The point defect Pb$_{Ti}$ in HfTiN$_2$ (space group P4/mmm) (on 1 of 8 sublattice sites) was studied in GGA-PBEsol, where its lattice parameter along the a axis equals 3.134 Å, its c-axis length equals 4.425 Å, its mean dopant–neighbour distance over the 6 closest atoms equals 2.388 Å and its ΔV$_{atom}$/V$_{atom}$ equals 4.043 %.